DFT results

Crystal  System  Functional  Remark  Shortest bond length Hf-O [Å]  Longest bond length Hf-O [Å]  Shortest bond length Hf-F [Å]  Longest bond length Hf-F [Å]  Bond length Hf-F (to the adsorbate) [Å]
fluorinated monoclinic HfO2(-111) with a surface F density of 18.3 × 10¹⁴ cm⁻²  surface Hf atom (bonded to 3 O and 4 F, and to F of the adsorbate; 2.2 Å below the adsorbate-free surface's top heavy atom) beside intact adsorbed SiF4, coverage 0.76 per nm²  r2SCAN+rVV10  the surface is metastable, as it has a lower form  1.96  2.25  2.03  2.36  2.64